[ωB97X-D3(BJ)] gaseous Sn(SiH3), name: (silyl)tin: tin–silicon distance = 2.593 Å